Calculated properties

Q: What does r²SCAN give for Cd2Sn2As2BiSb in C2?
A: The shortest Sn nearest-neighbour distance is 2.668 Å and the largest Sn–ligand distance in the first coordination shell is 2.883 Å.

Task: estimate the r²SCAN+rVV10 result for TiSn2Se6 in C2/m.
Answer: shortest Sn nearest-neighbour distance 2.682 Å and largest Sn–ligand distance in the first coordination shell 2.746 Å

Q: What does r²SCAN give for Ag5Sn in C2?
A: The shortest Sn nearest-neighbour distance is 2.940 Å and the largest Sn–ligand distance in the first coordination shell is 2.969 Å.

Task: estimate the r²SCAN+D3(BJ) result for HfSnS2Se2 in Cm.
Answer: shortest Sn nearest-neighbour distance 2.596 Å and largest Sn–ligand distance in the first coordination shell 2.716 Å

Q: What does r²SCAN give for Cu10InSn in C2/m?
A: The shortest Sn nearest-neighbour distance is 2.649 Å and the largest Sn–ligand distance in the first coordination shell is 2.730 Å.

Task: estimate the r²SCAN result for Si4GeSn3 in P2.
Answer: shortest Sn nearest-neighbour distance 2.579 Å and largest Sn–ligand distance in the first coordination shell 2.729 Å

Task: estimate the HSE result for SnPb4SeTe4 in C2/m.
Answer: shortest Sn nearest-neighbour distance 3.170 Å and largest Sn–ligand distance in the first coordination shell 3.176 Å